First-principles data

formula  space group  system  functional  remark  result  experimental value
Bi₄Pb₅(111̄) slab  No. 12  -  r2SCAN+rVV10  -  surface energy 0.44 J/m²  -
CrInO₃  No. 62  -  r2SCAN+U+rVV10  -  bulk modulus 218 GPa  -
Zn16TiSi7O32  I-4  -  r2SCANh  -  theoretical band gap 4.43 eV  -
MoTiS₃(101̄) slab  No. 11  -  RPBE  on (10−1), next to Mo and S  energy of H2's fragments side by side in RPBE 0.59 eV  -
Sn₇HfBa₂₄O₄₀  No. 119  -  hybrid DFT (HSE06)  -  net moment 0.00 μB per atom  -
HfSc₄N₅  No. 12  neutral vacancy on the N sublattice  DFT (r2SCAN)  -  change of the net moment by a vacancy 0.00 μB  -
Mn₆ZrGe₆  No. 191  -  DFT (r2SCAN)  -  energy of formation -0.28 eV per atom  -
NdNi2Sn2  P4/nmm  (111) surface, no spin  DFT (r2SCAN)  -  surface energy 1.25 J/m²  -
Ga₂CoCr  No. 225  -  DFT (r2SCAN)  -  largest atomic moment 3.09 μB; magnetisation 0.72 T; size of the spin polarisation at Fermi level 37 %; lead of parallel spins over the best other order 141 meV per magnetic atom  -
La2Mo2C3  C2/m  -  DFT (r2SCAN)  -  shear modulus 72 GPa; Young's modulus 183 GPa  -
ZnV₂C MAX phase  -  neutral vacancy on the C sublattice  r2SCAN with the RPA's correction  -  energy of a vacancy of C with the RPA's correction 2.72 eV  -
ordered Ba₀.₂₅Sr₅.₇₅SnO₈  No. 65  -  r2SCANh  -  energy of formation -2.77 eV per atom  -
RhH  Fm-3m  -  DFT (r2SCAN)  -  energy of formation 0.05 eV per atom  -
Bi3NbO7  C2221  -  hybrid DFT (HSE06)  -  energy of formation -1.66 eV per atom  -
1T-GeTe2  P-3m1  -  r2SCAN+rVV10  -  density 6.40 g/cm³; energy above competing phases 128 meV/atom; cohesive energy 2.94 eV/atom; states at Fermi level 0.61 per eV per atom  -
NbVO5  P4/nmm  -  DFT (r2SCAN)  -  density 3.96 g/cm³; energy above competing phases 8 meV/atom; cohesive energy 6.33 eV/atom  -
Zr2NbB6  P6/mmm  (11-26) surface  DFT (r2SCAN)  -  work function 3.99 eV  -
V₆O₁₃  No. 12  -  hybrid DFT (HSE06)  -  theoretical band gap 0.00 eV  V6O13 (phase not stated): band gap = 0.12 eV (100 K, insulating phase, approximate, angle-integrated photoemission gap, soft X-ray photoemission)
Ta₃ZrC₄  No. 139  isolated F solute atom  DFT (r2SCAN)  -  heat of solution of F on C's site -2.62 eV; heat of solution of F on C's site at saturation 1.98 eV; change of volume by one atom of F on C's site 5.5 Å³  -
InSbSe  No. 55  -  hybrid DFT (HSE06)  -  theoretical band gap 1.09 eV  -
LaTi2Ir2  I4/mmm  (105) surface  DFT (r2SCAN)  -  work function 3.20 eV  -
Cd5TeS4  I-4m2  -  r2SCAN+rVV10  -  density 5.08 g/cm³; energy above competing phases 23 meV/atom; cohesive energy 2.85 eV/atom  -
ordered Ta₀.₅Nb₀.₅W  No. 71  -  RPBE  +1.27 eV on another face  adsorption energy of H less that of N by RPBE 1.05 eV  -
Lu3Ga5O12  Ia-3d  Hf on Ga's site  a hydrogen-like model (on r2SCAN's band mass)  a hydrogen-like estimate  defect's deepest level by HSE06, from the nearer band edge 0.03 eV; Hf's donor level below the conduction-band bottom, by HSE06 0.03 eV  -